Formula & Symmetry & Case & Theory & Remark & Result \\
\hline
BaAgZn2 & R3m & - & PBEsol & - & softest optical mode frequency at q = 0 (negative if unstable) 51.54 cm⁻¹ \\
TiVWMn & F-43m & Li substituting for Mn, 1 in 8 & AM05 & doubtful: it includes the strain energy of another functional's geometry & substitution energy 2.5 eV \\